Relaxed structures from a DFT study of S on P's site at the In core of the perfect 60° dislocation in InP (F-43m)

They can include metastable forms and reference structures, such as a clean host or a free molecule. Learned potentials proposed many of the starting structures, and made any amorphous part.

The defect in the dipole's cell (In288P287S, charge -1), relaxed in r2SCAN:
576
Lattice="19.6787 -20.5315 -0.9592 23.5939 20.5315 0.4259 0 0 16.707" pbc="T T T"
P 23.945 -3.837 -0.063
In 19.056 -2.974 -0.066
In 26.36 -2.969 -0.063
P 16.714 -3.882 0.041
P 21.717 -7.252 0.125
P 29.095 -7.18 0.133
In 24.124 -6.397 0.089
P 31.581 -3.551 0.064
P 21.51 -17.529 0.21
In 23.969 -16.655 0.204
P 24.136 -14.088 0.224
In 26.583 -13.251 0.229
P 26.644 -10.665 0.191
In 21.778 -9.813 0.201
In 29.08 -9.792 0.214
In 16.91 -6.419 0.209
In 31.522 -6.202 0.18
P 11.423 -0.633 0.239
In 16.775 -16.686 0.262
P 16.939 -14.132 0.34
In 19.337 -13.243 0.264
P 19.377 -10.686 0.263
In 14.624 -9.849 0.402
P 14.553 -7.321 0.412
In 34.206 -2.86 0.384
P 12.244 -10.711 0.542
In 12.065 -3.086 0.456
In 9.827 -6.618 0.647
P 42.166 -0.473 0.577
P 34.961 -0.35 0.605
In 37.446 0.418 0.567
P 7.411 -7.332 0.774
P 9.805 -4.13 0.804
P 37.954 2.949 0.765
In 5.358 -2.932 0.935
In 35.861 7.307 0.906
In 33.404 4.086 1.038
P 33.443 6.579 1.007
P 6.045 -0.447 1.144
In 1.334 0.466 1.104
P 31.077 3.185 1.137
In 31.012 10.683 1.12
In 8.576 0.386 1.166
P 9.212 2.901 1.195
In 28.658 7.35 1.207
P 28.615 9.877 1.227
In 11.796 3.61 1.279
P 11.772 6.257 1.255
P 26.309 6.42 1.321
In 14.187 7.214 1.32
P 14.206 9.829 1.255
P 21.483 9.812 1.347
In 16.645 10.672 1.325
In 23.881 10.692 1.318
P 16.728 13.253 1.321
In 26.341 14.158 1.306
P 16.855 2.955 1.446
In 26.457 3.872 1.384
P 19.113 6.389 1.386
In 21.517 7.25 1.379
P 23.95 13.25 1.35
In 19.173 14.091 1.365
P 19.407 16.652 1.427
P 26.544 16.706 1.398
In 21.863 17.542 1.435
P 14.921 -0.558 1.468
P 24.112 2.958 1.481
In 19.264 3.823 1.478
In 17.262 0.403 1.632
P 22.183 -0.457 1.719
P 29.325 -0.421 1.702
In 24.559 0.425 1.698
P 20.288 -3.846 2.042
In 22.673 -2.984 2
In 31.444 0.824 1.982
P 27.688 -3.797 2.065
In 15.503 -3.006 2.111
In 30.135 -2.887 2.1
P 25.377 -7.239 2.19
In 20.492 -6.397 2.207
In 27.802 -6.371 2.206
P 17.914 -17.568 2.341
In 20.338 -16.659 2.3
P 20.517 -14.101 2.346
In 22.936 -13.23 2.313
P 22.991 -10.664 2.29
P 30.277 -10.718 2.316
In 25.414 -9.812 2.272
P 18.113 -7.275 2.298
P 32.729 -7.152 2.296
In 15.803 -13.237 2.444
In 18.189 -9.822 2.357
In 35.201 -6.377 2.438
P 15.807 -10.699 2.479
In 13.363 -6.483 2.514
P 13.224 -3.963 2.522
P 35.394 -3.797 2.477
In 37.912 -2.99 2.555
P 38.578 -0.483 2.648
In 11.048 -9.913 2.651
P 11.016 -7.406 2.717
In 41.027 0.427 2.657
In 34.053 0.641 2.809
In 6.285 -6.443 2.881
In 8.777 -3.176 2.921
In 36.939 3.917 2.89
P 6.375 -3.907 3.004
P 34.559 3.133 3.037
P 37.01 6.444 2.976
In 32.251 7.364 3.134
P 2.456 -0.425 3.192
In 4.923 0.465 3.227
P 32.219 9.878 3.188
P 9.527 -0.734 3.285
P 5.475 2.997 3.251
In 7.987 3.8 3.278
In 29.935 4.032 3.27
P 8.103 6.385 3.282
P 29.864 6.547 3.282
In 10.569 7.193 3.331
In 27.44 10.731 3.323
In 13.004 10.756 3.327
In 13.559 0.258 3.431
P 13.137 2.841 3.39
P 15.449 6.371 3.426
In 25.113 7.275 3.412
P 17.86 9.81 3.42
P 25.066 9.828 3.398
In 20.28 10.665 3.436
P 27.479 13.269 3.38
In 22.778 14.113 3.446
P 27.653 3.003 3.474
In 15.553 3.784 3.502
P 22.733 6.393 3.468
In 17.873 7.234 3.465
P 20.363 13.231 3.452
P 23.011 16.67 3.519
In 25.43 17.594 3.497
P 20.518 2.966 3.583
In 22.901 3.836 3.556
P 18.546 -0.457 3.759
P 25.776 -0.467 3.833
In 20.922 0.422 3.768
In 28.108 0.489 3.778
P 23.94 -3.843 4.114
In 19.056 -2.974 4.11
In 26.356 -2.985 4.122
P 16.714 -3.882 4.218
P 21.715 -7.254 4.302
P 29.092 -7.185 4.313
In 24.122 -6.403 4.268
P 31.581 -3.564 4.262
P 21.504 -17.529 4.384
In 23.965 -16.656 4.379
P 24.134 -14.088 4.401
In 26.581 -13.253 4.405
In 19.342 -13.24 4.443
P 19.379 -10.684 4.44
P 26.642 -10.668 4.368
In 21.779 -9.814 4.378
In 29.079 -9.796 4.392
In 16.909 -6.42 4.386
In 31.52 -6.214 4.365
P 11.423 -0.634 4.416
In 16.799 -16.683 4.452
P 16.949 -14.129 4.519
In 14.621 -9.853 4.58
P 14.553 -7.323 4.589
In 12.065 -3.087 4.632
In 34.213 -2.904 4.574
P 12.243 -10.721 4.72
P 42.143 -0.462 4.749
In 9.826 -6.618 4.824
P 35.077 -0.446 4.826
In 37.526 0.419 4.765
P 7.412 -7.336 4.95
P 9.805 -4.13 4.981
P 37.999 2.951 4.957
In 5.358 -2.932 5.112
In 35.847 7.292 5.083
In 33.418 4.037 5.158
P 33.435 6.551 5.2
P 6.046 -0.447 5.319
In 8.576 0.386 5.341
In 1.32 0.468 5.278
P 31.075 3.152 5.35
In 31.015 10.677 5.297
P 9.212 2.901 5.372
P 11.772 6.258 5.432
In 28.654 7.358 5.376
P 14.206 9.832 5.432
P 28.614 9.883 5.397
In 11.795 3.611 5.455
P 26.31 6.413 5.494
In 14.187 7.216 5.497
P 21.485 9.81 5.522
In 16.642 10.681 5.499
In 23.883 10.69 5.492
P 23.951 13.248 5.526
P 16.721 13.265 5.496
In 19.169 14.097 5.54
In 26.342 14.156 5.48
P 14.924 -0.557 5.643
P 16.857 2.955 5.621
In 26.465 3.863 5.567
P 19.115 6.387 5.562
In 21.52 7.247 5.554
P 19.402 16.659 5.602
P 26.545 16.705 5.573
In 21.858 17.549 5.612
P 24.112 2.96 5.655
In 19.267 3.821 5.653
In 17.265 0.403 5.806
P 22.157 -0.465 5.893
P 29.329 -0.414 5.913
In 24.523 0.424 5.879
P 20.284 -3.85 6.219
P 27.682 -3.801 6.248
In 22.669 -2.989 6.178
In 31.494 0.772 6.236
In 15.504 -3.006 6.288
In 30.125 -2.878 6.293
P 25.375 -7.243 6.368
In 20.489 -6.4 6.384
In 27.798 -6.374 6.387
P 17.93 -17.57 6.531
In 20.348 -16.66 6.484
P 20.521 -14.101 6.525
In 22.938 -13.231 6.491
P 22.99 -10.666 6.468
P 30.276 -10.72 6.494
In 18.187 -9.825 6.533
In 25.413 -9.815 6.45
P 18.11 -7.278 6.474
P 32.727 -7.156 6.481
In 15.798 -13.242 6.619
In 35.199 -6.384 6.628
P 15.806 -10.702 6.655
In 13.363 -6.483 6.691
P 13.225 -3.962 6.699
P 35.392 -3.809 6.679
In 37.908 -2.992 6.736
In 11.047 -9.915 6.825
P 11.017 -7.406 6.894
P 38.59 -0.491 6.865
In 41.03 0.429 6.852
In 34.133 0.632 6.965
In 6.286 -6.444 7.056
In 8.777 -3.174 7.097
In 36.927 3.902 7.066
P 37.009 6.433 7.15
P 6.376 -3.908 7.18
P 34.541 3.14 7.22
In 32.248 7.36 7.309
P 2.454 -0.425 7.361
In 4.921 0.465 7.4
P 5.472 2.997 7.427
In 29.928 4.063 7.438
P 32.219 9.877 7.368
P 9.528 -0.732 7.461
In 7.985 3.799 7.455
P 8.102 6.384 7.458
P 29.851 6.574 7.453
In 10.568 7.192 7.508
In 27.441 10.733 7.497
In 13.003 10.754 7.507
In 13.561 0.258 7.607
P 13.138 2.842 7.566
P 15.45 6.371 7.602
P 22.735 6.392 7.645
In 17.874 7.235 7.639
In 25.117 7.274 7.586
P 17.86 9.811 7.593
P 25.067 9.827 7.573
In 20.281 10.666 7.61
P 20.362 13.232 7.625
P 27.479 13.271 7.556
In 22.778 14.114 7.62
P 27.655 2.992 7.652
In 15.555 3.783 7.678
In 22.904 3.835 7.734
P 23.01 16.672 7.691
In 25.43 17.593 7.672
P 20.519 2.966 7.76
P 18.54 -0.459 7.937
In 20.914 0.422 7.948
P 25.726 -0.478 8.003
In 28.058 0.458 7.968
P 23.933 -3.85 8.292
In 19.055 -2.976 8.287
In 26.347 -2.986 8.304
In 24.117 -6.408 8.446
P 16.713 -3.883 8.395
P 31.58 -3.554 8.44
P 26.642 -10.669 8.546
P 21.711 -7.259 8.479
P 29.091 -7.185 8.492
In 31.516 -6.2 8.546
P 21.51 -17.53 8.568
In 16.789 -16.689 8.63
In 23.969 -16.656 8.56
P 24.135 -14.089 8.579
In 26.582 -13.254 8.583
In 19.339 -13.244 8.619
P 19.376 -10.688 8.617
In 21.776 -9.817 8.555
In 29.078 -9.794 8.57
In 16.908 -6.421 8.563
P 11.424 -0.632 8.592
P 16.946 -14.134 8.694
In 14.621 -9.853 8.755
P 14.553 -7.323 8.765
In 12.065 -3.085 8.809
In 34.211 -2.846 8.754
P 12.244 -10.721 8.895
P 42.165 -0.47 8.927
In 9.827 -6.616 8.999
In 37.469 0.401 8.967
P 7.413 -7.333 9.127
P 35.009 -0.391 9.093
P 37.995 2.932 9.131
P 9.806 -4.127 9.157
In 35.845 7.292 9.25
In 5.357 -2.932 9.287
In 33.401 4.035 9.336
P 33.436 6.552 9.379
P 6.043 -0.446 9.495
In 8.574 0.386 9.517
In 1.333 0.466 9.455
In 31.501 0.693 9.544
P 9.211 2.901 9.548
P 31.035 3.23 9.531
In 31.016 10.68 9.472
In 11.795 3.61 9.632
P 11.772 6.257 9.609
In 28.65 7.369 9.554
P 14.206 9.828 9.61
P 28.612 9.893 9.575
In 26.468 3.865 9.733
P 19.115 6.389 9.737
P 26.31 6.416 9.671
In 14.187 7.213 9.674
In 21.521 7.248 9.729
P 21.485 9.811 9.698
In 16.645 10.672 9.677
In 23.884 10.692 9.667
P 16.727 13.253 9.675
P 23.95 13.25 9.701
In 19.172 14.092 9.717
In 26.343 14.156 9.657
P 26.544 16.705 9.749
P 14.924 -0.556 9.821
P 16.858 2.955 9.798
P 24.113 2.962 9.835
In 19.267 3.822 9.83
P 19.406 16.653 9.778
In 21.861 17.545 9.788
In 17.266 0.404 9.985
P 22.148 -0.466 10.073
P 29.277 -0.395 10.092
In 24.513 0.424 10.064
P 20.282 -3.853 10.396
P 27.679 -3.802 10.425
In 22.665 -2.99 10.355
In 30.111 -2.833 10.449
P 25.373 -7.246 10.546
In 15.504 -3.005 10.464
P 22.989 -10.668 10.645
In 25.411 -9.816 10.627
In 20.487 -6.403 10.561
In 27.796 -6.371 10.564
P 17.923 -17.57 10.712
In 20.343 -16.661 10.664
P 20.518 -14.103 10.702
In 22.936 -13.232 10.668
P 30.277 -10.72 10.671
In 18.183 -9.83 10.709
P 18.108 -7.282 10.651
P 32.73 -7.157 10.653
In 15.789 -13.253 10.79
P 15.802 -10.711 10.83
In 35.203 -6.385 10.799
P 35.401 -3.815 10.837
In 13.364 -6.481 10.867
P 13.225 -3.961 10.876
In 37.912 -2.995 10.912
In 11.048 -9.908 10.995
P 38.622 -0.499 11.027
In 41.047 0.425 11.022
P 11.017 -7.401 11.069
In 6.285 -6.44 11.232
In 36.894 3.874 11.218
In 8.777 -3.174 11.274
In 33.777 0.587 11.251
P 36.999 6.411 11.316
P 6.375 -3.905 11.357
P 34.514 3.069 11.388
P 2.456 -0.426 11.544
In 32.244 7.368 11.477
P 32.221 9.884 11.546
P 9.527 -0.732 11.637
In 4.923 0.464 11.58
P 5.476 2.996 11.605
In 7.988 3.799 11.632
In 29.914 4.088 11.614
P 8.103 6.385 11.636
P 29.844 6.599 11.639
P 13.138 2.841 11.743
In 10.568 7.192 11.685
In 27.441 10.733 11.679
In 13.003 10.755 11.682
P 27.479 13.271 11.734
In 13.56 0.259 11.785
P 27.648 3.013 11.838
P 15.451 6.37 11.779
P 22.734 6.394 11.822
In 17.875 7.233 11.817
In 25.115 7.278 11.76
P 17.861 9.809 11.772
P 25.066 9.831 11.75
In 20.282 10.665 11.787
P 20.363 13.23 11.804
In 22.779 14.113 11.798
In 25.431 17.592 11.849
P 20.517 2.966 11.938
In 15.555 3.783 11.855
In 22.901 3.837 11.91
P 23.011 16.67 11.87
P 18.542 -0.458 12.118
In 20.918 0.422 12.133
In 28.053 0.482 12.123
P 25.723 -0.467 12.189
P 23.934 -3.847 12.469
In 19.055 -2.975 12.465
In 26.347 -2.975 12.472
In 24.118 -6.405 12.621
P 16.714 -3.882 12.572
P 31.595 -3.548 12.594
P 21.511 -17.531 12.744
In 23.97 -16.656 12.736
P 26.644 -10.666 12.723
In 21.775 -9.817 12.732
In 29.08 -9.791 12.746
P 21.711 -7.258 12.656
P 29.096 -7.181 12.666
In 16.91 -6.419 12.739
In 31.522 -6.193 12.713
In 16.776 -16.689 12.806
P 24.136 -14.088 12.756
In 26.583 -13.252 12.76
In 19.336 -13.245 12.795
P 19.374 -10.689 12.794
P 11.424 -0.632 12.769
P 16.939 -14.135 12.87
In 14.626 -9.848 12.929
P 14.554 -7.32 12.942
In 34.24 -2.867 12.919
In 12.065 -3.085 12.986
P 12.246 -10.707 13.068
P 42.16 -0.469 13.112
In 37.503 0.39 13.115
In 9.827 -6.615 13.176
P 35.079 -0.416 13.197
P 7.412 -7.328 13.304
P 9.805 -4.127 13.334
P 37.966 2.934 13.3
In 33.399 4.094 13.41
In 35.862 7.313 13.405
In 5.358 -2.932 13.465
In 31.567 0.743 13.481
In 1.331 0.465 13.637
P 33.45 6.585 13.562
In 31.013 10.687 13.647
P 6.046 -0.447 13.673
In 8.577 0.386 13.695
P 9.213 2.901 13.725
P 31.076 3.238 13.676
In 28.649 7.372 13.743
In 11.796 3.611 13.809
P 11.773 6.257 13.786
P 14.207 9.829 13.785
P 28.612 9.895 13.762
In 23.883 10.691 13.845
In 26.343 14.155 13.835
In 26.447 3.881 13.9
P 19.115 6.388 13.916
P 26.304 6.429 13.852
In 14.188 7.214 13.851
In 21.52 7.248 13.907
P 21.485 9.811 13.876
In 16.644 10.674 13.854
P 23.951 13.249 13.879
P 16.725 13.255 13.853
In 19.171 14.091 13.895
P 26.545 16.704 13.927
P 14.923 -0.557 13.999
P 16.857 2.955 13.976
P 24.105 2.961 14.015
In 19.267 3.822 14.008
P 19.406 16.652 13.957
In 21.861 17.546 13.966
P 29.395 -0.37 14.185
In 17.265 0.404 14.164
P 22.159 -0.462 14.26
In 24.527 0.424 14.255
In 22.668 -2.987 14.531
P 20.284 -3.851 14.573
P 27.692 -3.786 14.593
In 15.504 -3.006 14.642
In 30.129 -2.836 14.599
P 25.38 -7.237 14.72
In 20.488 -6.401 14.738
In 27.803 -6.36 14.734
In 20.343 -16.66 14.836
In 22.937 -13.23 14.844
P 22.991 -10.664 14.821
P 30.277 -10.719 14.847
In 25.414 -9.81 14.803
P 18.109 -7.281 14.828
P 32.73 -7.155 14.826
P 17.922 -17.572 14.88
P 20.518 -14.101 14.877
In 18.184 -9.828 14.886
In 15.795 -13.247 14.969
P 15.8 -10.707 15.007
In 13.363 -6.482 15.044
In 35.203 -6.385 14.979
P 35.399 -3.812 15.026
P 13.224 -3.962 15.052
In 37.911 -2.997 15.089
In 11.047 -9.913 15.175
P 11.016 -7.405 15.246
P 38.599 -0.496 15.212
In 41.036 0.423 15.207
In 33.75 0.534 15.249
In 6.285 -6.441 15.411
In 36.949 3.926 15.394
P 6.375 -3.906 15.535
In 8.776 -3.174 15.451
P 36.986 6.445 15.494
S 34.504 3.15 15.552
P 2.46 -0.427 15.721
In 32.23 7.376 15.652
P 32.216 9.888 15.72
P 9.527 -0.733 15.815
In 4.926 0.464 15.757
P 5.477 2.996 15.782
In 7.989 3.8 15.809
In 29.913 4.03 15.768
P 8.104 6.385 15.813
P 29.852 6.55 15.812
P 13.137 2.841 15.92
In 10.569 7.193 15.861
In 25.111 7.28 15.943
P 17.861 9.809 15.949
P 25.065 9.832 15.931
In 27.439 10.735 15.862
In 13.004 10.756 15.857
P 27.479 13.272 15.915
In 13.559 0.258 15.961
P 27.636 3.016 16
In 15.554 3.783 16.032
P 15.45 6.37 15.956
P 22.732 6.396 16.002
In 17.874 7.233 15.994
In 20.281 10.664 15.964
P 20.364 13.229 15.981
In 22.779 14.112 15.975
P 23.013 16.668 16.047
In 25.431 17.592 16.026
P 20.517 2.967 16.117
In 22.899 3.84 16.089
In 28.165 0.515 16.235
P 18.543 -0.457 16.296
In 20.918 0.423 16.312
P 25.818 -0.446 16.353
